Computed values

Interstitial S in RuAl (space group Pm-3m) (most stable site, S next to 2 Al and 4 Ru, S taken from H2S with release of H2) was studied in RPBE on rescaled r2SCAN geometries (remark: not checked against measurements), where its energy of solution ΔE<sub>sol</sub> (ZPE not included) equals 3.13 eV and its zero-point-corrected dissolution energy (zero-point term from r²SCAN) equals 3.08 eV.
One oxygen atom captured by a single vacancy in Ni (space group Fm-3m) (FM, O with 4 Ni neighbors, vacancy formation energy included, O chemical potential from H<sub>2</sub>O/H<sub>2</sub>) was studied in r2SCAN on rescaled RPBE geometries (remark: not checked against measurements; this functional tends to overestimate metals' moments), where its energy of solution ΔE<sub>sol</sub> (ZPE not included) equals 3.17 eV and its solution energy including RPBE zero-point energy equals 2.92 eV.